{"formula": "OH-terminated amorphous SiO2 (4.1 OH nm⁻²)", "case": "reaction O-H* + HfCp(NMe2)3 → O-Hf(C5H5)(NMe2)2* + HNMe2 (HfCp(NMe2)3 = (cyclopentadienyl)tris(dimethylamido)hafnium), cell footprint 1.45 nm²", "xc": "r2SCAN+rVV10", "remark": "this method missed its lab check on barriers; one patch of a glass that a learned potential made; the slab has a lower form", "transition-state energy relative to the separated reactants [eV]": -1.59, "largest local barrier along the path, from an on-path minimum [eV]": 0.21}